Crystal & Space group & Case & Functional & Remark & Surface energy σ [J/m2] & expt. \\
\hline
InScO3 & C2/m & (001) surface, 19.7 Å film & MACE-MPA-0 (machine-learned potential) & - & 0.76 & - \\
tetragonal CoPtAl2(110) surface & P4/mmm, #123 & 4.2 Å thick & DFT-PBE & - & 1.55 & - \\
rutile TiO2 & P42/mnm & (110) surface, 13.0 Å film & PBEsol+U & doubtful: it includes the strain energy of another functional's geometry & 0.63 & TiO2 (rutile, P42/mnm): mean surface energy 2.2 J/m² (anhydrous surface) \\
SnGe & P63/mmc & (10-10) surface, 10.0 Å film & PET-MAD-S 1.6 (machine-learned potential) & - & 0.48 & - \\
monoclinic CoAl6(001) surface & C2/m, #12 & 19.0 Å thick & DFT-PBE & - & 0.95 & - \\
rhombohedral CdSnTe2(11-20) surface & R-3m, #166 & 6.7 Å thick & WC & doubtful: it includes the strain energy of another functional's geometry & 0.45 & - \\
orthorhombic cesium aluminum bromide (CsAlBr4) & Pnma, #62 & (100) face, 12.6 Å thick & DFT-PBE & - & 0.04 & - \\
cubic elemental ruthenium (Ru) & Fm-3m, #225 & (111) face, 4.4 Å thick & DFT-PBEsol & - & 2.62 & - \\
CdHgS2 & P3m1 & (11-20) surface, 4.2 Å film & DFT-PBE & - & 0.19 & - \\
NbCo6Ge6 & P6/mmm & (10-11) surface, 11.2 Å film & DFT-r2SCAN & doubtful: it includes the strain energy of another functional's geometry & 1.69 & - \\
orthorhombic CoFe(010) surface & Cmmm, #65 & 12.1 Å thick & DFT-PBE & - & 2.28 & - \\
TiTaNbC3 & I4mm & (110) surface, 8.9 Å film & DFT-PBEsol & doubtful: it includes the strain energy of another functional's geometry & 1.76 & - \\
η-AuSn4(001) surface & Ccce, #68 & 13.0 Å thick & DFT-r2SCAN & - & 0.47 & - \\
orthorhombic WMoN2(100) surface & Imm2, #44 & 7.2 Å thick & optB88-vdW & doubtful: it includes the strain energy of another functional's geometry & 2.25 & - \\
wurtzite CdSe & P63mc & (11-20) surface, 8.6 Å film & SevenNet-l3i5 (machine-learned potential) & - & 0.24 & - \\
tetragonal germanium(IV) selenide (GeSe2) & I-42d, #122 & (110) face, 8.5 Å thick & DFT-PBE & - & 0.40 & - \\
B1 zirconium(III) nitride(001) surface & - & 18.2 Å thick & r²SCAN+SOC & - & 1.55 & - \\
2H-aluminum monophosphide(11-20) surface & - & 15.5 Å thick & PBEsol+D3(BJ) & doubtful: it includes the strain energy of another functional's geometry & 1.16 & - \\
trigonal In2GaAlP4(11-20) surface & P3m1, #156 & 6.1 Å thick & PET-OMat-S (machine-learned potential) & - & 0.60 & - \\
NaCl-type cerium monosulfide(110) surface & - & 7.9 Å thick & MACE-MPA-0 (machine-learned potential) & - & 1.09 & - \\
Si2CGe & R3m & (11-20) surface, 5.1 Å film & PBE+D3(BJ) & doubtful: it includes the strain energy of another functional's geometry & 0.99 & - \\
C54 TiSi2 & Fddd & (100) surface, 7.2 Å film & PET-OMat-S (machine-learned potential) & - & 2.01 & - \\
tetragonal NbSiAs(100) surface & P4/nmm, #129 & 8.7 Å thick & DFT-PBE & doubtful: it includes the strain energy of another functional's geometry & 1.89 & - \\
NaMoO2 & R-3m & (11-20) surface, 5.6 Å film & PET-OMAD-S (machine-learned potential) & - & 0.94 & - \\